With HSE06, we obtain for LaCd3Al2 (space group P6/mmm, #191) a V/N of 23.0 Å³/atom. Calculations on VWGe (space group P-62m, #189) with PBEsol yield a ρ(300 K) of 145.6 μΩ cm.